DFT results

TiN(111) slab capped by a complete O plane in place of the next N plane, with one O–H bond per three capping O atoms, N atom (in C5H9N2, which has no bond to the surface; bonded to 3 C; one of 2 alike) of reacted 1,3-dimethylimidazol-2-ylidene (turned into C5H9N2 (with H from the slab, with no bond to the surface)), coverage 1.08 per nm² by r2SCAN on r2SCAN+rVV10 geometries (remark: an idealized termination; other products may be lower) -> ground-state Bader charge of N -1.32 e